Na₃Li₅Br₈ (No. 166) was studied in DFT (r2SCAN), where its electron mass (in the ab plane) equals 0.36 m_e and its electron mass (along c) equals 0.35 m_e. Within DFT (r2SCAN), Na₂ErBiS₄ (No. 10) is found to have an electron mass (along b) of 0.23 m_e, an electron mass (along a) of 0.44 m_e and an electron mass (normal to the ab plane) of 4.5 m_e. Within r²SCAN+rVV10, Rb4CeNp3S8 (R-3m) is found to have an electron mass (in the ab plane) of 0.50 m_e and an electron mass (along c) of 0.77 m_e. Within r²SCAN+U, Zn₃Fe₃(AsO₄)₄ (No. 14) is found to have an electron mass (at 8° from the normal to the ab plane) of 0.38 m_e, an electron mass (along b) of 0.40 m_e and an electron mass (at 8° from a) of 0.41 m_e. Cs₈OCl₃F₃ (No. 166) was studied in r²SCAN+rVV10, where its electron mass (in the ab plane) equals 0.53 m_e and its electron mass (along c) equals 0.57 m_e. Within r²SCAN+U, K2U3TaO12 (C2/m) is found to have an electron mass (along b) of 13 m_e. C₈H₆N₂O₃ (No. 14) was studied in r²SCAN+rVV10, where its electron mass (along c) equals 15 m_e, its electron mass (along b) equals 23 m_e and its electron mass (normal to the bc plane) equals 29 m_e. SrLa₂S₂F₄ (No. 139) was studied in DFT (r2SCAN), where its electron mass (in the ab plane) equals 0.44 m_e and its electron mass (along c) equals 3.4 m_e. Within DFT (r2SCAN), SrGa₂Ge₂O₈ (No. 14) is found to have an electron mass (along b) of 0.41 m_e and an electron mass (across that direction) of 0.42 m_e. KFePt3O8 (Cm) was studied in DFT (r2SCAN), where its electron mass (at 19° from a) equals 6.9 m_e, its electron mass (at 19° from the normal to the ab plane) equals 12 m_e and its electron mass (along b) equals 13 m_e. NaAs₂S₃ (No. 8) was studied in r²SCAN+rVV10, where its electron mass (normal to the ab plane) equals 0.32 m_e, its electron mass (along a) equals 4.7 m_e and its electron mass (along b) equals 5.4 m_e. Within r²SCAN+rVV10, tin diselenide (No. 72) is found to have an electron mass (along c) of 0.48 m_e, an electron mass (along b) of 0.53 m_e and an electron mass (along a) of 0.62 m_e. In the lab, SnSe2 (trigonal, P-3m1) shows an electron mass of 2.9 m_e (density-of-states).